TaWSSe3 (P-3m1, trigonal), under an applied pressure of 8 GPa by BEEF-vdW -> computed E_g 0.0 eV
Ba3Ta2CrO9 (P-3m1, trigonal), under uniaxial strain of +2% in the [0001] direction by MN12-SX -> net magnetization 0.1 Bohr magnetons per atom
CaPb3Ge2O8 (C2, monoclinic) by r²SCAN+SOC -> computed E_g 3.1 eV
Rb4IrS4 (C2/m) by HISS (remark: not the ground state) -> bulk modulus K 20 GPa
Si4AsN3O2 (P1, triclinic), P1-ordered, unlike-pair fraction 42% by DFT-PBEsol -> volume per atom 13 Å3/atom
Hg5ZnS4TeSe (Pm, monoclinic), under an applied pressure of 0.5 GPa by PET-MAD-S 1.6 (machine-learned potential) -> volume per atom 27 Å3/atom
cubic LaAlO3, (001) biaxial strain, ε = -1% by DFT (r2SCAN) -> density 6.638 g/cm3, average nearest-neighbor distance 2.035 Å, distance from oxygen to the closest atom in its first coordination shell 1.873 Å, largest O–ligand distance in the first coordination shell 1.906 Å, strain along the (001) plane normal 0.765 %; vs lab value: unstrained LaAlO3 (perovskite, R-3c): density = 6.532 g/cm³ (from unit-cell volume)
MnNb2Se6 (C2/m, monoclinic) by r²SCAN+rVV10 (remark: not the ground state) -> net magnetization 0.3 Bohr magnetons per atom